Calculated properties

When the initial uptake of SiH4 with no inhibitor on bare Si(100), with buckled dimers (p(2×2)) versus dried amorphous SiO2, with strained, exposed Si and 1.4 free OH per nm² (precursor partial pressure 10 Pa) is calculated with transition-state theory on rev-vdW-DF2//r2SCAN+rVV10 (no better than guessing on published processes) (remark: this method missed its lab check on sticking probabilities; first steps on ideal surfaces, not a film's selectivity; one patch of a glass that a learned potential made; the limits are for a further step that takes 1 s or no time; the slab has a lower form; this approach missed its lab check on selectivity), the lower limit of log10 of the uptake rate on bare Si over that on dried SiO2 (400 °C) is 1.8, the lower limit of log10 of the uptake rate on bare Si over that on dried SiO2 (500 °C) is 1.3, the lower limit of log10 of the uptake rate on bare Si over that on dried SiO2 (600 °C) is 0.0, the upper limit of log10 of the uptake rate on bare Si over that on dried SiO2 (400 °C) is 4.0, the upper limit of log10 of the uptake rate on bare Si over that on dried SiO2 (500 °C) is 4.9 and the upper limit of log10 of the uptake rate on bare Si over that on dried SiO2 (600 °C) is 6.2.